* Sb2 Se1 Te1 in P3m1, #156, Cl at the Te position (site 2 of 3), 1 of 9 replaced: r2SCAN+D3(BJ) (remark: doubtful: it includes the strain energy of another functional's geometry) substitutional energy -0.16 eV
* Ga2AlAs2Sb in P3m1, Te substituting for As (next to 3 Al and 1 Ga), 1 in 8: revTPSS (remark: doubtful: it includes the strain energy of another functional's geometry) substitutional energy 0.80 eV
* Al2 As1 In1 P2 in P3m1, #156, Si at the P position (next to 4 Al), 1 of 8 replaced: r2SCAN meta-GGA (remark: doubtful: it includes the strain energy of another functional's geometry) substitutional energy 2.41 eV
* S1 Se5 Sn2 Ti1 in Cm, #8, Sb at the Sn position (next to 1 S and 5 Se), 1 of 6 replaced: MACE-MPA-0 (machine-learned potential) (remark: doubtful: it includes the strain energy of another functional's geometry) substitutional energy 0.52 eV
* Pb1 Sn1 Te2 in R-3m, #166, I at the Te position, 1 of 14 replaced: PET-OMat-S (machine-learned potential) substitutional energy -0.07 eV
* Ag3 Cu3 Sn2 in Pmm2, #25, Pd at the Ag position (site 2 of 2), -0.75% biaxial strain in the (100) plane (indexed on the ordered cell), 1 in 12: DFT-LDA (remark: doubtful) substitutional energy -1.04 eV
* Mg2 O5 Zn3 in R-3m, #166, Ag at the Zn position (site 2 of 2), 1 of 12 replaced: PET-OMat-S (machine-learned potential) substitutional energy 3.27 eV
* Mo1 S1 Se1 Te2 W1 in P3m1, #156, Cl at the Se position, 1 of 4 replaced: PET-OMat-S (machine-learned potential) (remark: doubtful: it includes the strain energy of another functional's geometry) substitutional energy 0.47 eV